SevenNet-0 (machine-learned potential) gives PdCuBiSeS (Cmc2$_1$) a softest optical mode frequency at q = 0 (negative if unstable) of 28.03 cm^-1. PET-OMat-S (machine-learned potential) gives PtAuPb$_2$ (P$\bar{3}$m1) a softest optical mode frequency at q = 0 (negative if unstable) of 56.65 cm^-1. HSE06 predicts that Ta$_4$Ga$_3$Al (Pmm2) has a softest optical mode frequency at q = 0 (negative if unstable) of 33.01 cm^-1. GFN1-xTB (tight binding) gives SiSn (P6$_3$mc) (under biaxial strain of +2% in the (0001) plane) a softest optical mode frequency at q = 0 (negative if unstable) of 23.95 cm^-1. PBEsol predicts that TiRh$_3$B (Pm$\bar{3}$m) has a softest optical mode frequency at q = 0 (negative if unstable) of 79.71 cm^-1. PET-OMat-S (machine-learned potential) predicts that NbTi$_3$P$_2$ (I4mm) has a softest optical mode frequency at q = 0 (negative if unstable) of 132.5 cm^-1. PBEsol predicts that Pt2Cu7 (Immm) has a softest optical mode frequency at q = 0 (negative if unstable) of 44.65 cm^-1. MACE-MPA-0 (machine-learned potential) predicts that Ta$_2$PtAl$_3$ (R$\bar{3}$m) has a softest optical mode frequency at q = 0 (negative if unstable) of 58.43 cm^-1. PET-OMat-S (machine-learned potential) gives AgCdF3 (Pm-3m, no. 221) a softest optical mode frequency at q = 0 (negative if unstable) of -100.0 cm^-1. HSE06 gives MnInAl2 (I4/mmm) (remark: doubtful) a softest optical mode frequency at q = 0 (negative if unstable) of 100.4 cm^-1. SevenNet-0 (machine-learned potential) predicts that AuInSn (R3m) has a softest optical mode frequency at q = 0 (negative if unstable) of 60.32 cm^-1. r²SCAN+rVV10 gives C$_{15}$Bi$_2$O$_{15}$W$_3$ (P$\bar{1}$) (under 0.5 GPa) a softest optical mode frequency at q = 0 (negative if unstable) of 17.65 cm^-1. MACE-MPA-0 (machine-learned potential) predicts that Ti$_2$Nb$_4$Ni$_9$ (C2/m) has a softest optical mode frequency at q = 0 (negative if unstable) of 82.16 cm^-1. MACE-MPA-0 (machine-learned potential) predicts that Li$_2$YSbS$_4$ (I$\bar{4}$m2) has a softest optical mode frequency at q = 0 (negative if unstable) of -116.4 cm^-1. r2SCAN gives BaNi$_2$Si (P6$_3$/mmc) a softest optical mode frequency at q = 0 (negative if unstable) of 36.23 cm^-1. r2SCAN predicts that dicesium uranyl tetrachloride (C2/m) (under biaxial strain of +2.25% in the (001) plane) has a softest optical mode frequency at q = 0 (negative if unstable) of 36.75 cm^-1, a mean clamped-ion dielectric constant of 2.713 and a static refractive index n(0) averaged over directions of 1.647. As measured, unstrained Cs2UO2Cl4 (C2/m) has a refractive index of 1.608 (at 589 nm, least principal value). PET-OMat-S (machine-learned potential) predicts that Fe2Mn3Pd4 (C2/m) (remark: not the ground state) has a softest optical mode frequency at q = 0 (negative if unstable) of 63.42 cm^-1. PET-OMat-S (machine-learned potential) predicts that Be$_2$CdZn$_2$Se$_5$ (I$\bar{4}$m2) has a softest optical mode frequency at q = 0 (negative if unstable) of 40.48 cm^-1. PBEsol gives LiRhSe$_2$ (R$\bar{3}$m) a softest optical mode frequency at q = 0 (negative if unstable) of 144.0 cm^-1. PET-OMat-S (machine-learned potential) gives HfTi$_2$Al$_2$N$_5$ (R$\bar{3}$m) a softest optical mode frequency at q = 0 (negative if unstable) of 97.23 cm^-1. PBEsol gives InAl$_3$AsSb$_3$ (Amm2) a softest optical mode frequency at q = 0 (negative if unstable) of 41.16 cm^-1, an absorption edge at α = 10 μm⁻¹ of 1.754 eV, a reflectance R at λ = 589 nm of 41.51 %, a RI at 589 nm of 4.377, an imaginary part of the refractive index at 589 nm of 1.010 and a RI at 193 nm of 0.776. PBEsol predicts that WRh$_2$ (I4/mmm) has a softest optical mode frequency at q = 0 (negative if unstable) of 143.5 cm^-1. MACE-MPA-0 (machine-learned potential) predicts that YAgCuCd (F$\bar{4}$3m) has a softest optical mode frequency at q = 0 (negative if unstable) of 74.35 cm^-1. SevenNet-0 (machine-learned potential) predicts that Ta6WSi (Pm-3) has a softest optical mode frequency at q = 0 (negative if unstable) of 80.25 cm^-1.